Calculated properties

We ran PBEsol ΔSCF on r2SCAN+rVV10 geometries on an N atom (bonded to 2 C and Si, and to Hf of the surface) of intact adsorbed SiH3(NiPr2) on clean monoclinic HfO$_{2}$(-111) surface (0.76 nm⁻² coverage) (remark: not checked against measurements; at best metastable, as a reacted form is lower) and found that its N 1s core-level shift with respect to gaseous SiH$_{3}$(NiPr$_{2}$) (its N bound to 2 C and Si) is -0.33 eV. When an N atom (bonded to 2 C, and to Zr of the surface) of intact adsorbed imidazole on hydroxylated monoclinic ZrO2(-111), with 4.5 bridging OH per nm² (coverage 0.75 per nm²) is calculated with r2SCAN ΔSCF on r2SCAN+rVV10 geometries (remark: not checked against measurements), the core-level N 1s binding-energy shift (relative to N bonded to 2 C in gaseous imidazole) is 0.02 eV, the initial-state part of the N 1s shift (relative to N bonded to 2 C in gaseous imidazole) is 1.45 eV and the final-state (screening) part of the N 1s shift (relative to N bonded to 2 C in gaseous imidazole) is -1.43 eV.